Calculated properties

## hcp Cu
DFT-LDA results
remark: without LO-TO splitting
ω_max(Γ): 273 cm^-1

## HfZr2TiN4 (Pmm2), +1.5% uniaxial strain along [100], other dimensions held
PW91 results
D(E) averaged from about 0.2 eV below to about 0.2 eV above E_F: 0.380 states/eV per atom